Simulation summary

- Bi incorporated in Si(001) at ε = +2.6% under Br exposure with Δμ(Br) = −0.45 eV: r²SCAN surface free energy 0.753 J m-2, clearing potential Δμ_clear -1.11 eV, margin to a phase boundary 0.63 eV, E_segr -1.92 eV